Pb2Mn2PAs (No. 99) (using the Na2Mn2PAs cell parameters) was studied in DFT (PBE), where its near-Fermi-level density of states (DOS, window half-width ≈ 0.2 eV) equals 0.786 states/eV per atom and its largest local magnetic moment (spin contribution) equals 2.192 Bohr magnetons.
Within DFT (PBEsol), SnPbSSe (No. 160) is found to have a volume of 25.9 Å³ per atom.